First-principles data

## NaWO$_{2}$ (No. 166), temperature: 300
Boltzmann equation in PET-OMat, on a structure that the potential relaxed and DFT didn't results
share of the lattice thermal conductivity that is tunnelling between modes at 300 K by the Boltzmann equation in a learned potential: 1.01 %
share of the heat-carrying phonons' scattering that is by four-phonon collisions at 300 K by the Boltzmann equation in a learned potential: 17.1 %
free path beyond which half of the heat is carried at 300 K by the Boltzmann equation in a learned potential: 32.4 nm
lattice thermal conductivity along a at 300 K by the Boltzmann equation in a learned potential: 18.58 W/(m K)
lattice thermal conductivity along b at 300 K by the Boltzmann equation in a learned potential: 18.58 W/(m K)
lattice thermal conductivity along c at 300 K by the Boltzmann equation in a learned potential: 2.65 W/(m K)